Computed values

wolframite-type ScTaO4 [P2/c], (110) surface, 7.3 Å film
functional: r2SCAN
EA: 3.0 eV

Te3Y2 [Fddd], (100) facet, thickness t = 8.6 Å
functional: r2SCAN
EA: 4.0 eV

B2C8CuN8 [C2/m], freestanding sheet, 1 layer thick
functional: r2SCAN+D3(BJ)
EA: 7.4 eV

HgIn4Se3 [Pmn21], (110) facet, thickness t = 12.0 Å
functional: r2SCAN
EA: 3.9 eV

Ag2GeS3 [Imm2], (100) facet, thickness t = 3.8 Å
functional: HSE06
EA: 3.3 eV

I2Mg2Se [R-3m], freestanding sheet, 1 layer thick
functional: HSE12
EA: 3.1 eV

BiCaNa3Sb2Sr2 [Amm2], (010) facet, thickness t = 13.9 Å
functional: vdW-DF2
EA: 2.9 eV

Bi2Te3 [R3m], freestanding sheet, 1 layer thick
functional: HSE06+D3
EA: 4.4 eV
measured: Bi2Te3 (R-3m): electron affinity 5.2 eV

In2N4ScY [I-4m2], (100) facet, thickness t = 4.7 Å
functional: vdW-DF3-opt1
EA: 3.3 eV

ordered Ba0.5Ca0.5S [P63/mmc], (11-20) facet, thickness t = 10.4 Å
functional: r2SCAN+rVV10+SOC
EA: 1.6 eV

ScBi2AlO6 [P21/c], (010) surface, 11.2 Å film
functional: HISS
EA: 2.8 eV

Cd2Mn3O8 [C2/m], (110) facet, thickness t = 5.0 Å
functional: HSE06
remark: not the ground state
EA: 4.2 eV